First-principles data

According to DFT-PBEsol, InN$_{3}$Sc$_{2}$ (Immm, orthorhombic) (+3% uniaxial strain along [100]) has an energy relative to the unstrained structure of 10.62 meV per atom and an applied uniaxial stress (σ > 0 for tension) of 9.719 GPa.